When CaGaAlSe2S2 (P21) (biaxial ε_∥ = -1.6%, (010) plane) is calculated with HSE06 hybrid DFT, the calculated band gap is 2.27 eV.